{"compound": "monoclinic Mo2N5Ti2Zr", "space_group": "C2/m", "method": "r2SCAN", "G [GPa]": 120, "elastic modulus [GPa]": 315}
{"compound": "hexagonal FeTi2Zn3", "space_group": "P63/mmc", "method": "r2SCAN", "G [GPa]": 60, "elastic modulus [GPa]": 155}
{"compound": "cubic CuFe3O6", "space_group": "Ia-3", "method": "r2SCAN+U", "G [GPa]": 80, "elastic modulus [GPa]": 211}
{"compound": "cubic GaHf6Sb", "space_group": "Pm-3", "method": "r2SCAN", "G [GPa]": 50.5, "elastic modulus [GPa]": 133}
{"compound": "tetragonal AlFe2Ir4Mg", "space_group": "P4mm", "method": "r2SCAN", "G [GPa]": 118, "elastic modulus [GPa]": 300}
{"compound": "monoclinic CeCuSe2", "space_group": "P21/c", "method": "r2SCAN", "G [GPa]": 33.8, "elastic modulus [GPa]": 86}
{"compound": "Sr4HfV3O12", "space_group": "Im-3m", "method": "r2SCAN", "G [GPa]": 114, "elastic modulus [GPa]": 285}
{"compound": "monoclinic As2GaGe", "space_group": "Cm", "method": "r2SCAN", "G [GPa]": 30, "elastic modulus [GPa]": 75}
{"compound": "Al2O4Zn spinel", "space_group": "Fd-3m", "method": "r2SCAN", "G [GPa]": 110, "elastic modulus [GPa]": 282, "experiment": "shear modulus = 95.1 GPa (gahnite, Voigt-Reuss-Hill average, Brillouin scattering), Young's modulus = 230 GPa (ceramic)"}
{"compound": "VSbO3", "space_group": "Pnma", "method": "r2SCAN+U", "G [GPa]": 72, "elastic modulus [GPa]": 187}
{"compound": "petzite Ag3AuTe2", "method": "r2SCAN+rVV10", "G [GPa]": 13, "elastic modulus [GPa]": 36}
{"compound": "tetragonal As4Ga2SiZn", "space_group": "I-4", "method": "r2SCAN", "G [GPa]": 48, "elastic modulus [GPa]": 118}
{"compound": "tetragonal BrHoO", "space_group": "P4/nmm", "method": "r2SCAN+rVV10", "G [GPa]": 31, "elastic modulus [GPa]": 75}
{"compound": "Mg2Cd3S5", "space_group": "C2", "method": "r2SCAN+rVV10", "G [GPa]": 18, "elastic modulus [GPa]": 49}
{"compound": "tetragonal Al18Cu5GaLa6", "space_group": "P4mm", "method": "r2SCAN", "G [GPa]": 56, "elastic modulus [GPa]": 137}
{"compound": "rhombohedral B2W", "space_group": "R-3m", "method": "r2SCAN", "G [GPa]": 256, "elastic modulus [GPa]": 607}